DFT results

## Pt2PdNi3 (space group P3m1, no. 156)
DFT-HSE06 results
E_f: -0.25 eV per atom

## Cs3FeO4 (space group I4/mmm, no. 139)
TM results
maximum local spin moment: 2.984 μB